First-principles data

According to r2SCAN meta-GGA, orthorhombic Gd3Si2O8Br (space group No. 46) has a density of 6.16 g/cm³, an energy above competing phases of 0 meV/atom and a cohesive energy of 6.63 eV/atom. At the r2SCAN meta-GGA level, hexagonal cesium cobalt germanide (CsCo24Ge26) (space group No. 191) shows a density of 7.51 g/cm³, an energy above competing phases of 56 meV/atom, a cohesive energy of 4.27 eV/atom and a states at Fermi level of 0.36 per eV per atom. According to HSE06 hybrid DFT, monoclinic cadmium tin selenide (Cd14SnSe16) (space group No. 8) has a theoretical band gap of 1.24 eV. According to HSE06 hybrid DFT, rhombohedral CeSc6In9(BO3)16 (space group No. 148) (remark: the magnetic order is undecided) has a largest atomic moment of 0.94 μB and a magnetisation of 0.01 T.